Computed values

Within hybrid DFT (HSE06), SbRh3 (Pm-3m) (+2.4% biaxial strain in the (001) plane) is found to have a volume per atom of 15.3 Å3/atom.